Simulation summary

clean Co(0001), C atom (bonded to 3 H and C; one of 3 alike) of intact adsorbed NEt3, coverage 1.19 per nm²
functional: r2SCAN on r2SCAN+rVV10 geometries
remark: the hole is probably overscreened in this small cell
net Bader charge of the core-ionized carbon atom, core-hole charge included: -1.12 e
number of electrons gained by the adsorbate on core-hole formation from Bader analysis, which overestimates the charge transfer: 0.38

bare Cu(111), C atom (bonded to 3 F and I) of intact adsorbed CF3I, coverage 1.14 per nm²
functional: r2SCAN on r2SCAN+rVV10 geometries
ground-state Bader charge of C: 1.82 e
net Bader charge of the core-ionized carbon atom, core-hole charge included: 1.00 e
number of electrons gained by the adsorbate on core-hole formation from Bader analysis, which overestimates the charge transfer: 1.04

β-Si3N4 (10-10) with surface densities of 4.5 nm⁻² for NH2 and 4.5 nm⁻² for NH, C atom (bonded to 3 H and Al; C-Al 1.98 Å) of intact adsorbed AlMe2Cl, coverage 0.76 per nm²
functional: r2SCAN on r2SCAN+rVV10 geometries
ground-state Bader charge of C: -0.60 e
net Bader charge of the core-ionized carbon atom, core-hole charge included: -1.36 e
number of electrons gained by the adsorbate on core-hole formation from Bader analysis, which overestimates the charge transfer: 0.09

HfO2(001) (monoclinic, clean surface), C atom (in C4F4; bonded to F and 2 C) of reacted hexafluorobutadiene (split into C4F4 (on Hf and O) and 2 × F (on Hf)), coverage 0.95 per nm²
functional: r2SCAN on r2SCAN+rVV10 geometries
remark: the surface is metastable, as it has a lower form; other products may be lower
ground-state Bader charge of C: 0.55 e